With LDA (VWN), we obtain for Mo3ReS8 [P-6m2] a total magnetic moment per atom of 0.00 μB/atom.
Calculations on VHI [P6_3/mmc] (pressure: 8 GPa) with PBE yield a total magnetic moment per atom of 1.00 μB/atom.
Calculations on La2CoAlO6 [P4/mmm] (under biaxial strain of +2% in the (100) plane) with AM05 (remark: doubtful: the k-mesh, or the interpolation on it, may be too coarse) yield a total magnetic moment per atom of 0.06 μB/atom.
Calculations on Co3Ni3Cu2 [Pmm2] with PBEsol yield a total magnetic moment per atom of 0.81 μB/atom.
Calculations on VCd2Ge [P4/mmm] with r2SCAN yield a total magnetic moment per atom of 0.65 μB/atom.
With PBE+U, we obtain for Na2V2CrO7 [P-42_1m] a total magnetic moment per atom of 0.33 μB/atom.
With r2SCAN, we obtain for GdScFe4 [F-43m] (remark: not the ground state) a total magnetic moment per atom of 2.43 μB/atom.
With r2SCAN, we obtain for Ti3Ta2Co4Cu [P4mm] (on the lattice of Ti3Ta2Ru4Cu) a total magnetic moment per atom of 0.46 μB/atom.
Calculations on CoNiO2 [R-3m] with PBEsol yield a total magnetic moment per atom of 0.25 μB/atom.
With RPBE, we obtain for β-MnO2 [P4_2/mnm] a total magnetic moment per atom of 0.00 μB/atom.
With PBE, we obtain for Fe [Im-3m] (under biaxial strain of -0.8% in the (001) plane) a total magnetic moment per atom of 2.08 μB/atom. Experimentally, unstrained Fe (Im-3m) has a saturation moment per atom of 2.2 μB (bulk).
Calculations on L12 FePd3 (under biaxial strain of +0.8% in the (110) plane) with r2SCAN yield a total magnetic moment per atom of 1.10 μB/atom. Experimentally, unstrained FePd3 (Cu3Au type, Pm-3m) has a saturation moment per atom of 1 μB (approximate value).
Calculations on ZrCrN2 [P4/mmm] (under biaxial strain of +1.5% in the (001) plane) with PBEsol yield a total magnetic moment per atom of 0.72 μB/atom.
Calculations on Sr2TiRuO6 [I4/m] with WC yield a total magnetic moment per atom of 0.00 μB/atom.
Calculations on NiMnSb [I-4m2] with PBE (remark: not the ground state) yield a total magnetic moment per atom of 0.00 μB/atom. In experiments on NiMnSb (C1b, F-43m), the saturation moment per atom is 1.28 μB.
Calculations on MnNi2Zn [Pmmm] with PBEsol yield a total magnetic moment per atom of 1.08 μB/atom.
With r²SCAN+rVV10, we obtain for VSi3 [Pm-3n] a total magnetic moment per atom of 0.34 μB/atom.
Calculations on Ta4VCr2N7 [C2/m] with r2SCAN yield a total magnetic moment per atom of 0.46 μB/atom.
Calculations on Sr4Co6SeO16 [Fmm2] with PBE+U yield a total magnetic moment per atom of 0.00 μB/atom.
With PBE, we obtain for FePtPdNi [Pmmm] a total magnetic moment per atom of 1.17 μB/atom.
Calculations on CrSb [P6_3/mmc] (at the lattice parameters of CrAs) with PBE yield a total magnetic moment per atom of 0.99 μB/atom.
Calculations on CoCu [P6_3/mmc] with rSCAN yield a total magnetic moment per atom of 0.89 μB/atom.
Calculations on CdFeSTe [Pmmm] with PBEsol yield a total magnetic moment per atom of 0.00 μB/atom.
Calculations on Ni2Ti2O7 [C2/m] with PBE+U yield a total magnetic moment per atom of 0.00 μB/atom.
Calculations on SbNi2AlO6 [R3] (+2% biaxial strain in the (0001) plane) with LDA yield a total magnetic moment per atom of 0.00 μB/atom.
Calculations on Cr2Cl3I3 [Amm2] with rev-vdW-DF2 yield a total magnetic moment per atom of 0.75 μB/atom.
Calculations on TiNbO4 [I-4m2] (+1.2% biaxial strain in the (001) plane) with HSE06 yield a total magnetic moment per atom of 0.15 μB/atom.
Calculations on Ba3RuCrO7 [I4mm] with r2SCAN yield a total magnetic moment per atom of 0.00 μB/atom.
Calculations on K4NiCo2O6 [C2/m] with PBE+U yield a total magnetic moment per atom of 0.00 μB/atom.
Calculations on LaBi2FeO6 [R3] (at 20 GPa) with PBE0 yield a total magnetic moment per atom of 0.50 μB/atom.
Calculations on TaVO4 [P-42_1m] with LDA yield a total magnetic moment per atom of 0.33 μB/atom.
With PBEsol, we obtain for IrCo2Ni [Pmm2] a total magnetic moment per atom of 1.14 μB/atom.